DFT results

transition-state theory on rev-vdW-DF2//r2SCAN+rVV10 (no better than guessing on published processes) gives the initial uptake of tricarbonyl(trimethylenemethane)ruthenium after the inhibitor (dimethylamino)trimethylsilane (100 Pa; a layer with a one-molecule gap in each cell wherever it stays) on bare Ru(0001) surface relative to the AlN(0001) surface with NH2 on three quarters of its outermost Al atoms and NH3 on the remainder (partial pressure of the precursor: 10 Pa) (remark: this method missed its lab check on sticking probabilities; first steps on ideal surfaces, not a film's selectivity; this approach missed its lab check on selectivity; uptake on AlN may be too low; uptake on Ru(0001) may be too high) a log10 of the uptake rate ratio of Ru(0001) to AlN at 150 °C of 20.4, a log10 of the uptake rate ratio of Ru(0001) to AlN at 250 °C of 17.3 and a log10 of the uptake rate ratio of Ru(0001) to AlN at 350 °C of 15.1.